crystal, space group, method, remark, heat of formation [eV per atom]
RhAg4, I4/m, r2SCAN, -, 0.14
CdSnPAs, I212121, PET-OMAD-S (machine-learned potential), -, -0.08
AgRhS2, R-3m, PBEsol, -, -0.40
ordered Sn0.5Ge0.125Si0.375, No. 25, PBEsol, -, 0.12
Hf4CB3, Pm-3m, LDA, -, -0.55
Sc2CuAg, No. 123, PBEsol, -, -0.28
BaLi2SiTe3Se, No. 8, vdW-DF2, -, -1.03
RhCu, No. 99, vdW-DF, -, 0.05
Rb2NbSeBr5, No. 107, r2SCAN, -, -1.57
NiZnSi, Imma, SOGGA, doubtful: it includes the strain energy of another functional's geometry, -0.22
HfTi3S3Se5, No. 6, vdW-DF3-opt1, -, -1.34
TiAg2Zn, No. 139, rev-vdW-DF2, doubtful: it includes the strain energy of another functional's geometry, 0.00
TiSiTa2C4, No. 10, PBEsol, -, -0.33
V4Rh4Zn3In, I4mm, PET-MAD-S 1.6 (machine-learned potential), -, -0.38
NbBSe, No. 166, optB88-vdW, doubtful: it includes the strain energy of another functional's geometry, -0.83
CsKS, No. 166, MACE-MPA-0 (machine-learned potential), -, -1.03